LiPdH in P4/mmm / r2SCAN / G: 41.4 GPa / Young's modulus: 108 GPa / Poisson ratio: 0.30 / theoretical density: 6.27 g/cm3 / bulk modulus (K): 77.9 GPa / A^U: 2.2
Rb2ReI2Cl4 in C2/m, no. 12 / r2SCAN+rVV10 / heat of formation: -1.4 eV/atom